{"formula": "Ge2BiSbSe5", "sg": "R3m", "xc": "DFT-LDA", "volume [Å³/atom]": 24.6}